Simulation summary

Within PBEsol, Mg2Sc2MoWO8 (space group C2/m) (-0.75% uniaxial strain along [010]) (remark: not the ground state) is found to have a magnetization M of 0.0 μB per atom.

KRb3Sr4Bi4 (space group I4mm) (+3.6% biaxial strain in the (001) plane, other dimensions held) was studied in PBEsol, where its softest optical mode frequency at q = 0 (negative if unstable) equals 13.01 1/cm.

Within r²SCAN, LaFe2Si2 (space group I4/mmm) is found to have a computed band gap E$_{g}$ of 0.0 eV.

orthorhombic CaPd$_{2}$Al (space group Pmmn, no. 59) was studied in r²SCAN, where its bulk resistivity at room temperature equals 10 μΩ cm.

Within GFN1-xTB (tight binding), trigonal InGaP$_{2}$ (space group P3m1, no. 156) is found to have an average volume per atom of 24 Å³/atom.

Within GW (G0W0 from r2SCAN), trigonal BeCd$_{2}$Te$_{3}$ (space group P3m1, no. 156) ((0001) biaxial strain, ε = +2.4%) is found to have a computed band gap E$_{g}$ of 2.1 eV.

orthorhombic MgHg$_{2}$Cd$_{2}$S$_{5}$ (space group Imm2, no. 44) was studied in r2SCAN-L, where its computed minimum vertical band gap equals 0.792 eV.

rhombohedral Sc$_{2}$IrNi$_{3}$ (space group R$\bar{3}$m, no. 166) was studied in r²SCAN, where its formation energy from the elements equals -0.6 eV/atom.

Ba4SrAu2S7O (space group Cm) (+3% biaxial strain in the (100) plane) was studied in PBEsol, where its softest optical mode frequency at q = 0 (negative if unstable) equals 45.00 1/cm.

Y4Se3S (space group Pm-3m) was studied in revTPSS (remark: doubtful: the k-mesh, or the interpolation on it, may be too coarse), where its DOS within ~0.2 eV of E$_{F}$ equals 0.451 states/eV per atom.

orthorhombic SnSSe (space group I2$_{1}$2$_{1}$2$_{1}$, no. 24) was studied in PBEsol, where its Debye temperature Θ$_{D}$ from the average sound velocity equals 139.2 K.

monoclinic Be$_{2}$HgZnSe$_{4}$ (space group Cm, no. 8) (sheared by +3.6% between the [100] and [010] axes) was studied in GLLB-SC, where its computed minimum vertical band gap equals 2.027 eV.